compound, space group, system, functional, remark, result
Ag12Zn3Ga intermetallic, "P4/mmm, tetragonal", "neutral Ag monovacancy (site 4 of 5), 32-atom supercell, referenced to the pure elements", r²SCAN, -, formation enthalpy 0.6 eV
NiCu3Al, R3m, -, PBEsol, without LO-TO splitting, ω_max(Γ) 317 cm-1
MoGaO4 (molybdenum gallium oxide), "I4_1md, tetragonal", -, HSE06, -, largest atomic spin magnetic moment 0.900 Bohr magnetons
Zr2NiZn3 intermetallic, "P6_3/mmc, hexagonal", "Zr-site Ta, substituted fraction x = 1/12", SOGGA, -, density of electronic states g(E) within roughly 0.4 eV on either side of the Fermi level 0.892 states/eV per atom
Ba2LaRuO6 (barium lanthanum ruthenium oxide), "P-1, triclinic", "Ba-site Sc, substituted fraction x = 1/6", WC, not the ground state, net spin magnetisation per cell 8 Bohr magnetons; largest atomic spin magnetic moment 1.753 Bohr magnetons
YZrSb (yttrium zirconium antimonide), "I4/mmm, tetragonal", "Sb-site Ga, substituted fraction x = 1/10", r²SCAN, -, density of electronic states g(E) within roughly 0.4 eV on either side of the Fermi level 0.939 states/eV per atom
LiH2SeI, Pmma, "neutral H interstitial, 40-atom cell", DD-RSH-CAM, doubtful, calculated largest eigenvalue gap in the neighborhood of the Fermi level 3.073 eV
CoAl5 intermetallic, "I4/mcm, tetragonal", "neutral interstitial Co, 24-site supercell", AM05, -, density of electronic states g(E) within roughly 0.4 eV on either side of the Fermi level 0.364 states/eV per atom
Mn3Pd4In intermetallic, "I4/mmm, tetragonal", "In-site Cd, substituted fraction x = 1/4", SOGGA, -, density of electronic states g(E) within roughly 0.4 eV on either side of the Fermi level 0.398 states/eV per atom; spin polarization near EF 2.01 %; net spin magnetisation per cell 0.358 Bohr magnetons; largest atomic spin magnetic moment 3.871 Bohr magnetons
MnGaGe (manganese gallium germanide), "P4/nmm, tetragonal", "Mn-site Ag, substituted fraction x = 1/8", PBEsol+DMFT, -, maximum PM-phase persistent d-shell moment 2.655 Bohr magnetons; maximum short-time (τ = 0) d-shell moment 3.059 Bohr magnetons
ScHfAu4 intermetallic, "P4/mmm, tetragonal", -, HSE06, -, density of electronic states g(E) within roughly 0.2 eV on either side of the Fermi level 0.174 states/eV per atom
Mg2ZnN2 (magnesium zinc nitride), "I4/mmm, tetragonal", "(110) face, 8.8 Å thin film", PBEsol, -, EA 3.5 eV